Calculated properties

[DFT (r2SCAN)] Ag1 Cu1 Pd2 (space group No. 123): partial DOS of Pd 4d states at EF per eV and Pd atom = 0.49, partial DOS of Cu 3d states at EF per eV and Cu atom = 0.24, partial DOS of Ag 4d states at EF per eV and Ag atom = 0.065
[DFT (r2SCAN)] MgRh3 (space group I4/mmm): partial DOS of Rh 4d states at EF per eV and Rh atom = 0.81